Calculated properties

With r2SCAN, we obtain for AgSc4 [I4/mmm, tetragonal] an absorption of a small sphere in water (400 to 700 nm) of 24 μm²/μm³ and an absorption of a small sphere in water (700 to 1350 nm) of 7.8 μm²/μm³.